Computed values

| Formula | Space group | System | experimental value | Theory | Remark | Formation energy [eV/atom] |
|---|---|---|---|---|---|---|
| Mg6Zn2Se5STe2 | Fmm2 | - | - | hybrid DFT (HSE06) | - | -1.19 |
| tetragonal HfSrO3 | - | - | HfSrO3 (Pnma): formation enthalpy -426.26 kcal/mol (298 K) | MS-B86bl | - | -3.29 |
| AuSn2 | C2/c | - | AuSn2 (ε, Pbca): formation enthalpy -42.43 kJ/mol (273 K) | vdW-DF2 | doubtful: it includes the strain energy of another functional's geometry | 0.10 |
| ScPd4Ga2Al | R-3m | - | - | PET-OMat-S (machine-learned potential) | - | -0.79 |
| Pd2YSi | P6_3/mmc, #194 | - | - | PET-OMAD-S (machine-learned potential) | - | -0.94 |
| montroydite (HgO) | Pnma | - | formation enthalpy -21.71 kcal/mol (montroydite, red form) | PBEsol+D3(BJ) | doubtful: it includes the strain energy of another functional's geometry | -0.37 |
| Sn3Ni2RhSc3 | P-62m, #189 | - | - | hybrid DFT (HSE06) | doubtful: it includes the strain energy of another functional's geometry | -0.83 |
| NiFeY2Ge4 | Amm2, #38 | - | - | hybrid DFT (HSE06) | doubtful: it includes the strain energy of another functional's geometry | -0.48 |
| Ni6MgAs2P2 | Amm2, #38 | - | - | DFT-PBEsol | - | -0.49 |
| Sn3IrLa | I4mm, #107 | - | - | optB88-vdW | doubtful: it includes the strain energy of another functional's geometry | -0.38 |
| NiPdCo2 | P3m1, #156 | - | - | OFR2 | doubtful: it includes the strain energy of another functional's geometry | 0.08 |
| BiLi2CsBr6 | R-3, #148 | - | - | hybrid DFT (HSE06) | - | -1.45 |
| Ca3Mg2Al | P4/mmm | - | - | PET-MAD-S 1.6 (machine-learned potential) | - | -0.12 |
| BiSb3S3Te3 | Pm, #6 | 2D sheet, layer count 1 | - | rVV10 | - | -0.17 |
| Ti6SiC2F6 | P-31m | - | - | DFT (LDA) | doubtful: it includes the strain energy of another functional's geometry | -2.28 |
| SnAuPdSb | P3m1, #156 | - | - | DFT (LDA) | doubtful: it includes the strain energy of another functional's geometry | -0.33 |